Computed values

DFT-r2SCAN run on WIrRh, slab cut parallel to the (010) plane, approximately 9 Å thick, indexed in the ordered unit cell, with Co on the outermost Ir sites (remark: doubtful) finished: work function = 4.80 eV
optPBE-vdW run on Y4Sc3 (I4/mmm, #139), (1 0 1) facet, 13.6 Å thick (remark: doubtful: it includes the strain energy of another functional's geometry) finished: surface energy = 1.15 J/m2
HSE03 run on MgLaCu2 (P63/mmc, #194), (10-10) facet, 11.9 Å thick finished: work function = 2.94 eV
DFT (LDA) run on NiAuSn4 (P4/mmm, #123) finished: density of states within about 0.4 eV of the Fermi level = 0.437 states/eV per atom
r2SCAN+rVV10 run on Nb2WTiO8 (Cmmm, #65), (0 1 0) facet, 6.9 Å thick finished: work function = 4.10 eV
DFT-PBEsol run on CuSnSb (F-43m, #216) finished: calculated gap between filled and empty levels = 0.000 eV
DFT-HSE06 run on ordered Hf0.875Ti0.125C (C2/m, #12) finished: density of states within about 0.4 eV of the Fermi level = 0.100 states/eV per atom
rVV10 run on ordered CdI1.5Br0.5 (Pm, #6) (remark: doubtful: it relaxed to a cell whose proportions differ from the given one's by over 8%) finished: energy of formation = -0.96 eV/atom
DFT-r2SCAN run on TiTaRuCo (Pmmm, #47), tungsten substituting for tantalum (WTa), sublattice concentration 1/8 finished: density of states within about 0.4 eV of the Fermi level = 0.498 states/eV per atom, spin polarisation near the Fermi level = 42.85 %, net spin moment of the cell = 14.5 μB, largest spin moment on one atom = 1.651 μB
DD-RSH-CAM run on Ba2AuP (R3m), S substituting for P, 1 in 7 finished: calculated widest gap near the Fermi level = 1.002 eV, net spin moment of the cell = 1 μB, largest spin moment on one atom = 0.018 μB
DFT-HSE06 run on Ca2Zn3In (Cm, #8), gallium substituting for indium (GaIn), sublattice concentration 1/4 finished: density of states within about 0.4 eV of the Fermi level = 0.384 states/eV per atom
PBEsol+U run on LiFeAl2O6 (C2/m, #12) (remark: not the ground state) finished: largest spin moment on one atom = 2.877 μB